First-principles data

When the reaction Al(C2H5)3F* → Al(C2H5)2F* + C2H5* on Al/Ru-terminated RuAl(110) is calculated with rev-vdW-DF2, the length of the breaking Al-C bond in the transition state is 2.76 Å, the imaginary frequency of the transition state (magnitude, rigid slab) is 70 cm^-1, the q_Bader(ads) at the TS is -0.06 e and the ZPE(TS) − ZPE(reactant state) is -0.02 eV. We ran rev-vdW-DF2 on Al(CH₃CH(CH₂)CH₃)2(CH₂CHCH₂)(ads) → Al(CH₃CH(CH₂)CH₃)2(ads) + CH₂CHCH₂(ads) on the Al-terminated NiAl(100) surface and found that its length of the breaking Al-C bond in the transition state is 2.94 Å, its imaginary frequency of the transition state (magnitude, rigid slab) is 39 cm^-1, its q_Bader(ads) at the TS is -2.04 e and its ZPE(TS) − ZPE(reactant state) is 0.03 eV. When the reaction Al(CH3CH(CH2)CH3)I2* → AlI2* + CH3CH(CH2)CH3* on Al/Cu-terminated η2-CuAl(001) (axes b < c < a) is calculated with rev-vdW-DF2, the length of the breaking Al-C bond in the transition state is 2.75 Å, the imaginary frequency of the transition state (magnitude, rigid slab) is 41 cm^-1, the q_Bader(ads) at the TS is -0.56 e and the ZPE(TS) − ZPE(reactant state) is -0.03 eV. When the reaction Al(C2H5)(dmap)* → Al(dmap)* + C2H5* on Al/Cu-terminated θ-CuAl2(101) (dmap: 1-dimethylamino-2-propoxide) is calculated with rev-vdW-DF2, the length of the breaking Al-C bond in the transition state is 2.39 Å, the imaginary frequency of the transition state (magnitude, rigid slab) is 88 cm^-1, the q_Bader(ads) at the TS is -0.37 e and the ZPE(TS) − ZPE(reactant state) is -0.03 eV. When the elementary step Al(CH₃)* → Al* + CH₃* on the (111) surface of platinum is calculated with rev-vdW-DF2 (remark: a much lower path may exist), the length of the breaking Al-C bond in the transition state is 2.56 Å, the imaginary frequency of the transition state (magnitude, rigid slab) is 69 cm^-1, the q_Bader(ads) at the TS is 1.40 e and the ZPE(TS) − ZPE(reactant state) is -0.01 eV. We ran rev-vdW-DF2 on the reaction AlH2(Cp)* → AlH2* + (Cp)* on Al-terminated D023-ZrAl3(110) and found that its length of the breaking Al-C bond in the transition state is 2.37 Å, its imaginary frequency of the transition state (magnitude, rigid slab) is 38 cm^-1, its q_Bader(ads) at the TS is -1.17 e and its ZPE(TS) − ZPE(reactant state) is -0.05 eV.